Simulation summary

## Sb6Se2Te7 (Cm), sheet, 2 layers
rVV10 results
cleavage energy: 0.44 J/m2

## GeInTe3 (P-31m, trigonal), free-standing 2D crystal, thickness 1 layer
r2SCAN+D3(BJ) results
cleavage energy: 0.29 J/m2

## Br6CaTh (Pmma, orthorhombic), free-standing 2D crystal, N = 2 layers
r2SCAN+D3(BJ) results
remark: doubtful: a label or description may not fit the structure that was computed
cleavage energy: 0.24 J/m2

## HfSe8SnTa2 (P2/m, monoclinic), free-standing 2D crystal, N = 2 layers
r2SCAN+D3(BJ) results
cleavage energy: 0.38 J/m2

## H2CoO2 (P-3m1), sheet, 2 layers
rev-vdW-DF2 results
cleavage energy: 0.55 J/m2

## Ag2Cl6Rh (R-3, rhombohedral), free-standing 2D crystal, N = 2 layers
r2SCAN+D3(BJ) results
cleavage energy: 0.27 J/m2

## Pt5Se9Te (Cm), sheet, 2 layers
rVV10 results
cleavage energy: 0.57 J/m2

## Hf3S5Se5Ti2 (Cm, monoclinic), free-standing 2D crystal, N = 2 layers
r2SCAN+D3(BJ) results
cleavage energy: 0.36 J/m2

## germanium monosulfide (GeS) (P3m1, trigonal), free-standing 2D crystal, N = 5 layers
rVV10 results
cleavage energy: 0.59 J/m2

## S3SeSn2 (C2/m, monoclinic), free-standing 2D crystal, thickness 1 layer
HSE06+D3 results
cleavage energy: 0.20 J/m2

## HfPt2S6 (R-3, rhombohedral), free-standing 2D crystal, N = 2 layers
r2SCAN+D3(BJ) results
cleavage energy: 0.37 J/m2

## PdS4Sn (P2/m, monoclinic), free-standing 2D crystal, N = 2 layers
rVV10 results
cleavage energy: 0.46 J/m2

## UB2O6 (C2), sheet, 3 layers
r2SCAN+D4 results
cleavage energy: 0.37 J/m2

## Hf2S10Ti2Zr (C2/m, monoclinic), free-standing 2D crystal, N = 2 layers
r2SCAN+D3(BJ) results
cleavage energy: 0.38 J/m2

## CdI2-type calcium iodide (P-3m1, trigonal), free-standing 2D crystal, N = 2 layers
HSE06+D3 results
cleavage energy: 0.12 J/m2

## ErISe (Pmmn, orthorhombic), free-standing 2D crystal, thickness 1 layer
rVV10 results
remark: not the ground state; doubtful: the cells may be in different spin or electronic states, so their differences needn't come from the stated change
cleavage energy: 0.06 J/m2